formula, symmetry, functional, remark, reciprocal of the direction-averaged inverse hole effective mass [m_0]
BaCaAg2As2, P-3m1, r2SCAN+SOC, doubtful: the gap is so narrow that the bands may be inverted, 0.048